formula	space group	case	theory	remark	result
hydroxylated α-cristobalite SiO$_{2}$(101) (4.9 single silanols/nm²)	-	reaction BuSH → SBu* + H* (by S-H scission, opening one of the surface's Si-O bonds; BuSH = butanethiol), 1.63 nm² surface unit cell	ωB97M-V//r2SCAN+rVV10	r2SCAN+rVV10 missed its lab check on barriers	E$_{a}$ from the adsorbed state 1.98 eV; ΔE‡ relative to the separated reactants 1.30 eV
clean Ru(0001)	-	C6H6 adsorbed, 1.01 nm² surface unit cell	RPBE//r2SCAN+rVV10	not checked against measurements	non-dissociative adsorption energy (negative if bound) -0.57 eV
nitrogen substituting for oxygen in amorphous indium gallium oxide with In:Ga = 1:1	-	at an O site originally bonded to Ga at 1.82 Å, In at 2.03 Å, Ga at 2.11 Å	DD-PBE0	a learned potential made the glass; not checked against measurements, and a related check on crystals missed; one site in one model; includes a lasting rearrangement of the glass	(+1/−1) transition level below the conduction band 1.16 eV; (+1/−1) transition level above the valence band 2.55 eV
single gas-phase pair of neutral Ti and Ba atoms	-	lowest electronic state found, unrestricted calculation	scalar-relativistic MP2	unlike r2SCAN's	number of unpaired electrons (n$_{α}$ − n$_{β}$) at r = 1.8 Å 0.00; number of unpaired electrons (n$_{α}$ − n$_{β}$) at r = 2 Å 0.00
aqueous cleavage of the As-O bond of As(OH)2-OAs(OH)2 (a cluster model of the native oxide of a III-V compound of As) by water	-	pure water, 3 explicit water molecules added, via the associative pathway	ωB97M-V/C-PCM//B3LYP-D4	this method missed its lab check	free energy of the pre-reaction complex with respect to the isolated reactants at 25 °C 11.6 kJ/mol; Gibbs free energy change for forming the intermediate adduct from the separated reactants at 25 °C 80.0 kJ/mol; G$_{rel}$ of the product complex (25 °C, reference: infinitely separated reactants) 6.0 kJ/mol
InGaZnO4	No. 10	technetium atom occupying a gallium lattice site, Ga and Zn ordered in rows, charge +2, spin 1, about Cs symmetry, nucleus: In with 6 O at 2.13 to 2.26 Å, 3.67 Å from the atom with the most spin, mean of 2 alike	PBEsol on HSE06 geometries	the sign means little, as η is near 1	C$_{Q}$(¹¹⁵In) 150 MHz
the Rh adatom on fcc Rh(331)	-	in a larger cell of 180 sites, ideal cut	DFT-PBEsol	the same calculation in r2SCAN missed its lab check; a lower path may exist	migration energy perpendicular to [$\bar{1}$10] 1.38 eV
Σ5 (210)[001] symmetric tilt coincidence-site-lattice boundary in CsCl-type NiAl with Zr occupying the Ni site	-	one segregated atom for every 0.73 nm² of boundary	DFT (r2SCAN)	not checked against measurements; a lower, rearranged form isn't counted	E$_{seg}$,min (from a substitutional site in bulk NiAl, negative if bound) -1.64 eV
HF$_{2}$⁻ attack on a GeH(GeH$_{3}$)$_{2}$-SiH$_{3}$ cluster representing SiGe with Ge–Si bond rupture in aqueous medium	-	3 extra explicit H2O, [etchant] = 1 M, direct route, no adduct	ωB97M-V/SMD//B3LYP-D4	this method missed its lab check; ωB97M-V's barriers for Ge and SiGe are far above those from measured etch rates	gas-phase electronic contribution to the activation free energy at 25 °C 88.9 kJ/mol; implicit solvation contribution to the free energy barrier at 25 °C 47.2 kJ/mol; zero-point energy contribution to the Gibbs free energy of activation at 25 °C -9.7 kJ/mol; thermal enthalpy term in the activation free energy at 25 °C 2.1 kJ/mol; entropy term (-TΔS) of the free energy barrier at 25 °C 49.5 kJ/mol
4H-silicon carbide	-	B$_\text{i}$ center	hybrid DFT (HSE06)	a lower state may be missing; this method missed its lab check on levels	ZPL of the conduction-band-to-defect transition (initial charge state +2) 1.69 eV; Franck–Condon shift for electron capture at charge +2 0.46 eV; average vibrational quantum for electron capture by a centre of charge +2 73 meV; Huang–Rhys factor (lower bound) for electron capture in the +2 charge state 6.3; classical barrier for electron capture by multiphonon emission at a center of charge +2 0.84 eV; PL peak position for radiative electron capture by the +2 charge state 1.24 eV
amorphous phase of In-Ga-Zn-O with 2:2:1 cation stoichiometry	-	Ga atom (neighbours O at 1.84, 1.92, 1.95, 2.02 and 2.17 Å; nearest metal Zn at 3.08 Å; 2.49 Å from the defect) at interstitial H (charge +1; as a hydroxyl; nearest metals Ga at 2.5 Å, Zn at 2.6 Å, In at 2.8 Å, In at 2.8 Å and In at 3.0 Å)	HSE06 ΔSCF on r2SCAN geometries	not checked against measurements; a learned potential made the glass; without the cell's charged background, about 0.2 eV higher per unit of positive charge	Ga 2p chemical shift in binding energy, referenced to the average of all Ga sites in the defect-free film 0.45 eV
B2 IrAl	Pm-3m	r2SCAN structure	LAK	-	v$_{F}$ (Fermi-surface average) 9.09 ×10⁵ m/s
gas-phase reaction MoO2Br2 + Si(NH2)4 → MoO(NHSi(NH2)3)(OH)Br2	-	second reactant: a molecular model of an amino group; surface modeled: silicon nitride	ωB97M-V//ωB97X-D3(BJ) (ωB97X-V for some structures)	not checked against measurements; another of the model's groups binds in the highest saddle, which may lie too low	activation enthalpy ΔH‡ at 298 K for the singlet pathway from isolated reactants 55.5 kJ/mol
amorphous phase of In-Ga-Zn-O with 1:3:6 cation stoichiometry	-	Zn atom (neighbours O at 1.88, 1.88, 2.11 and 2.25 Å; nearest metal Ga at 2.99 Å; 2.56 Å from the defect) at an O vacancy (charge +2; the missing O was bonded to 1 Ga and 2 Zn; nearest metals Ga at 1.8 Å, Zn at 2.6 Å, Zn at 3.0 Å, Zn at 3.3 Å and Zn at 3.5 Å)	DFT (r2SCAN)	not checked against measurements; a learned potential made the glass; includes a lasting rearrangement of the glass; without the cell's charged background, about 0.2 eV higher per unit of positive charge; with the core hole its sign may differ	initial-state Zn 1s core-level binding energy shift relative to the Zn average in the defect-free film 0.31 eV; initial-state contribution to the Zn 1s binding energy shift, referenced to the same atom with no defect present 0.58 eV
amorphous phase of In-Ga-Zn-O with 4:1:1 cation stoichiometry	-	Ga atom (neighbours O at 1.85, 1.86, 1.93 and 2.24 Å; H at 1.69 Å; nearest metal In at 3.08 Å; 1.69 Å from the defect) at an O vacancy holding one H (charge +1; as H on metal; the missing O was bonded to 2 In and 2 Ga; nearest metals Ga at 1.8 Å, Ga at 2.0 Å, In at 2.3 Å, In at 2.4 Å and Ga at 3.4 Å)	HSE06 ΔSCF on r2SCAN geometries	not checked against measurements; a learned potential made the glass; without the cell's charged background, about 0.2 eV higher per unit of positive charge	Ga 2p chemical shift in binding energy, referenced to the average of all Ga sites in the defect-free film 0.55 eV
dissociative (e,2e) ionization of gas-phase AlCl(NH2)2 to NH2⁺ and neutral AlCl(NH2)	-	-	B2GP-PLYP-D3(BJ)//ωB97X-D3(BJ)	not checked against measurements	thermodynamic threshold energy at 0 K 15.62 eV
a-Al$_{2}$O$_{3}$ with a surface OH coverage of 7.2 per nm²	-	inhibitor layer of butyl(dimethylamino)dimethylsilane (bound by SiMe2(nBu)(NMe2) + H* → SiC6H15* + C2H7N), 1.11 nm² surface unit cell	HSE06-D3(BJ)//r2SCAN+rVV10	r2SCAN+rVV10 missed its lab check on layers' densities and losses; one patch of a glass that a learned potential made; the slab has a lower form	differential adsorption reaction energy per molecule, 0 → 0.9 molecules/nm² (negative = exothermic) -1.48 eV; differential adsorption reaction energy per molecule, 0.9 → 1.8 molecules/nm² (negative = exothermic) -1.42 eV; differential adsorption reaction energy per molecule, 1.8 → 2.7 molecules/nm² (negative = exothermic) -1.02 eV; differential adsorption reaction energy per molecule, 2.7 → 3.6 molecules/nm² (negative = exothermic) -0.25 eV
amorphous WO$_{3}$ slab with a surface OH density of 4.1 per nm², modeling the native oxide on tungsten	-	reaction O-H* + HfCpCl3 → O-Hf(C5H5)Cl2* + HCl (HfCpCl3 = trichloro(cyclopentadienyl)hafnium), surface cell area 1.46 nm², p = 10 Pa	transition-state theory on ωB97M-V//r2SCAN+rVV10	r2SCAN+rVV10 missed its lab check on sticking probabilities; a lower path may exist; one patch of a glass that a learned potential made	Arrhenius activation energy of the reaction from the adsorbed state at 250 °C 0.65 eV; lg(k/s⁻¹) for the reaction starting from the adsorbed state, 250 °C 5.2; common logarithm of the rate coefficient for the reverse process (per second) at 250 °C 10.6; log10 of the reaction probability per surface collision at 250 °C -1.4
Cu_4 on clean monoclinic HfO$_{2}$($\bar{1}$11)	-	lowest-energy isomer identified, without surface reaction	r2SCAN+rVV10	this method missed its lab check	binding energy per atom relative to isolated adatoms (positive = bound) 1.05 eV; energy required to detach a single atom from the cluster onto the bare surface as an isolated adatom 1.69 eV; excess energy per atom relative to the bulk metal 1.42 eV; average energy per atom needed to remove all atoms of the cluster from the surface to vacuum as free atoms 2.72 eV; energy to split into supported clusters of 2 and 2 atoms 0.89 eV
gaseous CaH	-	name: calcium monohydride	r2SCAN-D4//ωB97X-D3(BJ)	not checked against measurements	vertical ionization potential 5.65 eV; adiabatic ionization potential 5.60 eV; EA_v 0.71 eV; electron affinity (adiabatic) 0.73 eV; VDE of the anion 0.76 eV
bare TiN(100)	-	reaction Zr(NMe2)4 → C8H23N4Zr* + H* (by C-H scission, on the surface's metal atoms; Zr(NMe2)4 = tetrakis(dimethylamido)zirconium) at a full inhibitor layer of butanethiol (bound by BuSH → C4H9S* + ½ H2; 5.6 per nm²), 1.78 nm² cell, gas at 10 Pa	transition-state theory on optB88-vdW//r2SCAN+rVV10	not checked against measurements; from a constrained structure, not a true saddle; the inhibitors move aside, over an unknown barrier; the reference layer relaxed to a lower form; with estimated vibrations	Arrhenius activation energy of the reaction from the adsorbed state at 250 °C 4.90 eV; lg(k/s⁻¹) for the reaction starting from the adsorbed state, 250 °C -39.8; log10 of the reaction probability per surface collision at 250 °C -52.7
bare Mo(110)	-	reaction Mo(NMe2)4 → C8H23MoN4* + H* (by C-H scission; Mo(NMe2)4 = tetrakis(dimethylamido)molybdenum) at a full inhibitor layer of acetic acid (bound by AcOH → C2H3O* + O* + ½ H2; 3.9 per nm²), 1.54 nm² cell, gas at 10 Pa	transition-state theory on r2SCAN+rVV10	not checked against measurements; an unconfirmed saddle; with estimated vibrations	log10 of the reaction probability per surface collision at 250 °C -9.6
the reaction Al(CH3CH(CH2)CH3)2(Cp)* → Al(CH3CH(CH2)CH3)(Cp)* + CH3CH(CH2)CH3* on Al-terminated γ-TiAl(110)	-	-	RPBE//rev-vdW-DF2	the saddle has no imaginary mode on a rigid slab	energy of the activated complex relative to the reactant in the gas phase 0.90 eV
charge-compensated wurtzite Al$_{0.83}$Sc$_{0.17}$N with 2.08% of the cation sites and 2.08% of the N sites vacant	-	fully relaxed, single Al$_{39}$Sc$_{8}$N$_{47}$ SQS	r2SCAN+rVV10	-	volume per cation site 21.95 Å^3; unit-cell c/a ratio 1.568; ⟨u⟩ 0.3944